First-principles data

* Mg2Si2PSbAs2 (C2, No. 5): r2SCAN volume 24.2 Å³ per atom
* tungsten vanadium molybdenum carbide (W2VMoC4) (R3m, No. 160): HSE06 formation energy from the elements 0.07 eV/atom
* vanadium tungsten nitride (VWN) (Imma, No. 74): PBEsol formation energy from the elements -0.67 eV/atom
* ZrO2 (P42/nmc), -1% biaxial strain in the (100) plane: GW (G₀W₀@PBEsol) calculated band gap 5.61 eV [experiment: unstrained ZrO2 (tetragonal, P42/nmc): band gap 5.8 eV]
* intermetallic Ta2Ru6Al3Zn (I4mm, No. 107): MACE-MPA-0 (machine-learned potential) formation energy from the elements -0.55 eV/atom
* cesium copper gold bromide (Cs2CuAuBr6) (I4/mmm, No. 139): PBEsol θ_D from elastic constants 132.5 K
* AlIn5P2As4 (R3, No. 146): PBEsol formation energy from the elements -0.23 eV/atom
* TlCa2IO6 (R3, No. 146): r2SCAN+D3(BJ) volume 15.3 Å³ per atom
* molybdenum lead antimonide (Mo2Pb3Sb) (Fmm2, No. 42), lattice parameters set to Mo2Sn3Sb values: r2SCAN N(E) within ~0.2 eV of E_F 0.491 states/eV per atom
* Sn3Ge3Se2Te4 (Cm, No. 8): optPBE-vdW formation energy from the elements -0.25 eV/atom
* full-Heusler GaCo2Ti, biaxially strained by +1.5% in the (001) plane: PBEsol+DMFT largest long-lived d-shell local moment in the paramagnetic state 0.383 μ_B, maximum equal-time d-shell moment 1.577 μ_B, effective mass enhancement 1.749
* Cs2TlPO4 (Imm2): r2SCAN mean clamped-ion dielectric constant 3.114, orientationally averaged refractive index in the long-wavelength limit 1.765
* intermetallic Sc3Co6Cd2In (C2/m, No. 12): rev-vdW-DF2 (remark: doubtful: it includes the strain energy of another functional's geometry) mixing energy relative to ScCo2In and ScCo2Cd in the P4/mmm structure 14.38 meV per atom
* LaMgAg2In2 (P-3m1): PBEsol minimum optical phonon frequency ω_min at the Γ point (imaginary modes negative) 49.43 cm⁻¹, phonon-limited basal-plane resistivity at 300 K 37.76 uOhm cm, ρ_ph(300 K) along c 40.00 uOhm cm, electron-phonon coupling parameter 0.700, electron MFP at 300 K 4.255 nm
* Ba2Al3GaO8 (P1): r2SCAN mean clamped-ion dielectric constant 2.944, orientationally averaged refractive index in the long-wavelength limit 1.716
* strontium yttrium zinc silicide (SrYZn2Si2) (P-3m1, No. 164): PBEsol (remark: without LO-TO splitting) highest Γ-point phonon frequency 339 cm⁻¹
* Hg3SSe2 (P3m1, No. 156): revM11 calculated lowest direct band-gap energy E_dir 3.975 eV
* ordered Mg3Al0.5Ga0.5 (P4/mmm, No. 123): HSE06 N(E) within ~0.2 eV of E_F 0.352 states/eV per atom
* strontium lutetium zinc silicide (SrLuZn2Si2) (P-3m1, No. 164): MS2 N(E) within ~0.2 eV of E_F 0.453 states/eV per atom
* intermetallic MgRh5 (P-62m, No. 189), (0001) biaxial strain, ε_∥ = +2%, ε_⊥ = 0: r2SCAN+D3(BJ) N(E) within ~0.2 eV of E_F 1.188 states/eV per atom, energy relative to the unstrained structure 16.92 meV per atom, average in-plane normal stress (+ tensile, − compressive) 9.075 GPa
* strontium magnesium oxide (SrMgO2) (P3121, No. 152): PBEsol+D3 minimum optical phonon frequency ω_min at the Γ point (imaginary modes negative) 42.22 cm⁻¹
* rubidium lithium tungsten oxide (RbLiWO4) (I-4, No. 82), -3.6% uniaxial strain parallel to [001]: HSE06 volume 18.9 Å³ per atom
* strontium palladium antimonide (SrPd2Sb) (R-3m, No. 166): PET-OMAD-S (machine-learned potential) arithmetic mean of the Voigt and Reuss shear moduli 30.91 GPa, Young's modulus (Voigt–Reuss–Hill average) 79.30 GPa, C11 151.4 GPa, C12 58.25 GPa, C13 22.80 GPa, C33 78.95 GPa
* lutetium aluminum tungsten oxide (LuAlWO6) (P312, No. 149): AM05 harmonic mean of the directional hole effective masses 1.670 m_0